First-principles data

## lead cadmium zinc selenide (PbCdZn2Se4) (I-4), (100) surface plane, 9.2 Å thin film
HSE06 results
surface energy σ: 0.26 J m⁻²

## Sc-Pt-Al compound ScPt4Al3 (R-3m), (11-20) surface plane, 8.6 Å thin film
HSE06 results
work function Φ: 4.74 eV

## Co-Al compound Co2Al3 (I4/mmm)
PBEsol+DMFT results
maximum dynamically screened moment of a d shell in the paramagnetic state: 0.310 μB
max. d-shell μ_inst: 1.337 μB

## lanthanum gold silver silicide (La2Au3AgSi4) (P-4m2), Au-site In (5-fold site), sublattice concentration 1/12
PBEsol results
DOS within ~0.4 eV of E_F: 0.307 states/eV per atom

## strontium orthostannate (P42/ncm), Sr-site Rh, sublattice concentration 1/8
r²SCAN+D3(BJ)-ATM results
net spin magnetisation per cell: 1 μB

## Sc6Au5Ag, (010) film, about 7 Å thick ({110} on the underlying cubic axes)
HSE06 results
calculated bandgap: 0.00 eV

## zinc blende beryllium sulfide (F-43m), S-site Sb, sublattice concentration 1/27
PET-OMat-S (machine-learned potential) results
substitution energy: 4.67 eV

## cesium copper gold iodide (Cs2CuAuI6) (I4/mmm), neutral I vacancy (6-fold site), 30 atoms per supercell, pure elements as reference
PBEsol results
E_form: 1.08 eV

## beta-lithium orthotantalate, Ta-site Ru, sublattice concentration 1/4
vdW-DF2 results
remark: doubtful: it includes the strain energy of another functional's geometry
substitution energy: 7.32 eV

## aluminum thiophosphate (C2/m), sheet, 3L
r²SCAN+D3(BJ) results
conduction-band effective mass: 0.47 mₑ

## ordered Ge0.4Si0.6C (P1)
HSE06 results
DOS within ~0.4 eV of E_F: 0.102 states/eV per atom

## NbNi2Si2 (I4/mmm), Al substituting for Ni, 1 in 10
PBEsol results
DOS within ~0.4 eV of E_F: 0.427 states/eV per atom

## (001) Ag4TeO5 surface (I4/m), 7.8 Å thin film
r²SCAN+SOC results
electron affinity (EA): 5.25 eV

## V-Mo compound VMo2 (I4/mmm), neutral H in an interstitial position, Mo-rich limit, 27-atom supercell
LDA results
remark: doubtful: it includes the strain energy of another functional's geometry
E_form: -0.31 eV

## Pt-In compound Pt4In, (100) film, ≈9-Å-thick layer, film plane {310} in the underlying cubic frame, outermost Pt exchanged for Ir
optB86b-vdW results
work function Φ: 5.09 eV

## PtNi4CuAl4 (Amm2), (010) surface, 5.7 Å film
r2SCAN results
work function Φ: 4.75 eV